Compound	Space group	Case	Method	Result
Ta4Co5	I4/mmm	(100) surface, 8.0 Å film	DFT-PBEsol	mean nearest-neighbor separation 2.456 Å; film thickness (nucleus to nucleus) 6.979 Å; minimum interatomic distance 2.432 Å
SrPtZn(11-20) slab	P-6m2	film thickness 10.8 Å	DFT (r2SCAN)	mean nearest-neighbor separation 2.700 Å; film thickness (nucleus to nucleus) 8.729 Å; minimum interatomic distance 2.435 Å
Rh2CuAl3(110) slab	P4/mmm	film thickness 8.3 Å	DFT (r2SCAN)	mean nearest-neighbor separation 2.523 Å; film thickness (nucleus to nucleus) 6.369 Å; minimum interatomic distance 2.462 Å
Na3BiO4	P2/c	(010) surface, 13.4 Å film	DFT (r2SCAN)	mean nearest-neighbor separation 2.183 Å; film thickness (nucleus to nucleus) 11.72 Å; minimum interatomic distance 2.033 Å
HfNiGa(10-10) slab	P-62m	film thickness 5.9 Å	DFT (r2SCAN)	mean nearest-neighbor separation 2.522 Å; film thickness (nucleus to nucleus) 4.468 Å; minimum interatomic distance 2.423 Å
ScRhCuSi2(100) slab	I-4m2	film thickness 7.7 Å	DFT (r2SCAN)	mean nearest-neighbor separation 2.403 Å; film thickness (nucleus to nucleus) 6.244 Å; minimum interatomic distance 2.261 Å
SrRhGa(101) slab	P4/nmm	film thickness 7.5 Å	DFT (r2SCAN)	mean nearest-neighbor separation 2.639 Å; film thickness (nucleus to nucleus) 6.511 Å; minimum interatomic distance 2.440 Å
Co2ZnAl3(110) slab	P4/mmm	film thickness 4.0 Å	DFT (r2SCAN)	mean nearest-neighbor separation 2.486 Å; film thickness (nucleus to nucleus) 2.662 Å; minimum interatomic distance 2.451 Å
Ir4CuAl5	P4/mmm	(101) surface, 8.8 Å film	DFT (r2SCAN)	mean nearest-neighbor separation 2.493 Å; film thickness (nucleus to nucleus) 8.089 Å; minimum interatomic distance 2.431 Å
MnNi4Ge	-	(100) film, around 11 Å in thickness, indices relative to the ordered structure's axes, outermost Ni exchanged for Fe	DFT-PBEsol	mean nearest-neighbor separation 2.439 Å; distance between the outermost atomic planes 9.982 Å; distance from a substituted site to the nearest host atom in the film 2.413 Å
Ta3Mo	Fm-3m	(110) surface, 9.2 Å film	DFT (r2SCAN)	mean nearest-neighbor separation 2.724 Å; film thickness (nucleus to nucleus) 6.902 Å; minimum interatomic distance 2.699 Å
Na2IrO4(001) slab	C2/m	film thickness 10.4 Å	DFT (r2SCAN)	mean nearest-neighbor separation 2.029 Å; film thickness (nucleus to nucleus) 8.632 Å; minimum interatomic distance 1.824 Å
ScZr8(10-10) slab	P6/mmm	film thickness 7.4 Å	DFT (r2SCAN)	mean nearest-neighbor separation 2.969 Å; film thickness (nucleus to nucleus) 4.952 Å; minimum interatomic distance 2.864 Å
Y4ScCu5(110) slab	P4/mmm	film thickness 4.8 Å	DFT (r2SCAN)	mean nearest-neighbor separation 2.675 Å; film thickness (nucleus to nucleus) 2.588 Å; minimum interatomic distance 2.536 Å
HfPt4S4Se6	C2/m	sheet, 2-layer slab	r2SCAN+D3(BJ)	mean nearest-neighbor separation 2.474 Å; distance between the outermost atomic planes 8.777 Å; average layer spacing d_avg 5.631 Å
Sc6GeTe5(010) slab	C2/m	film thickness 12.2 Å	DFT (r2SCAN)	mean nearest-neighbor separation 2.754 Å; film thickness (nucleus to nucleus) 10.68 Å; minimum interatomic distance 2.583 Å